First-principles data

Crystal & Symmetry & Case & Theory & Remark & Result \\
\hline
bond-breaking step that turns adsorbed Al(C₂H₅)I into adsorbed Al(C₂H₅) plus iodine adatom on Al/Sc-terminated Al₃Sc(111) & - & - & optB88-vdW//rev-vdW-DF2 & the same calculation in rev-vdW-DF2 missed its lab check & activation barrier from the adsorbed reactant 0.04 eV \\
Si(100)-(2×1) with 0.5 ML NH₂ and 0.5 ML H (one of each on every dimer, NH₂ all on one side of the row) & - & band of the symmetric N-H stretch of weakly hydrogen-bonded NH2 bonded to Si (one mode per cell) at the reacting site after the step N-H* + SiMe3(NMe2) → N-SiMe3* + HNMe2, simulation cell of 1.2 nm² & rev-vdW-DF2 & the product may have lower forms & harmonic wavenumber 3380 cm-1 \\
one oxygen atom introduced into the amorphous Ta₅₀Si₂₀N₃₀ structure & - & average over structural models, each at its lowest-energy site & DFT-r2SCAN & a learned potential made the glass & distance from O to the nearest host atom 2.02 Å; coordination number of O 4 \\
an isolated pair of neutral Sr and Pt atoms & - & lowest electronic state found, the interaction energy over the bare nuclei's repulsion & scalar-relativistic r²SCAN & not checked against measurements & screening function (0.8 Å apart) 0.0120; screening function (0.9 Å apart) 0.00818; screening function (1 Å apart) 0.00555 \\
bare Cu(111) & - & MoO2Cl2 adsorbed on a full inhibitor layer of butylphosphonic acid (bound by BuPO3H2 → PC4H10O3* + ½ H2; 5.4 per nm²), 1.48 nm² cell & r²SCAN+rVV10 & - & shortest distance from the molecule's O to an inhibitor's H 2.41 Å; height of the precursor's Mo above the undisturbed layer's top heavy atom 2.8 Å; net Bader charge of the adsorbed molecule -0.21 e \\
zinc blende SiGe & - & silicon-site vacancy complexed with a substitutional boron impurity at the germanium site (VSi–BGe), an ordered alloy, charge 0, spin 1/2, about Cs symmetry, nucleus: Ge with 4 Si at 2.40 to 2.41 Å, 3.95 Å from the atom with the most spin, mean of 2 alike & DD-PBE0 on HSE06 geometries & - & net spin on the atom (in its Voronoi cell) 0.034 electrons \\
O vacancy with extra NH, near the a-Al₂O₃/a-InGaZnO₄ interface & - & 0.2 Å into the a-InGaZnO₄ from interface 1 & DFT-r2SCAN & one site in one model; a lower structure may be missing; the passivant doesn't stay bonded at the defect; includes a wider rearrangement of the stack; an unsure charge correction; not checked against measurements & binding energy (positive if bound) relative to a free NH radical (Fermi level at mid-gap of amorphous InGaZnO4) 2.74 eV \\
strontium palladium germanide SrPdGe₃ & I4mm & r2SCAN-relaxed structure & DFT-HSE06 & - & product ρλ of resistivity and mean free path (constant mean free path, along a) 13.5 ×10⁻¹⁶ Ω m²; product ρλ of resistivity and mean free path (constant mean free path, along c) 21.3 ×10⁻¹⁶ Ω m²; product ρλ of resistivity and mean free path (constant mean free path, from the conductivity's mean over directions) 15.4 ×10⁻¹⁶ Ω m² \\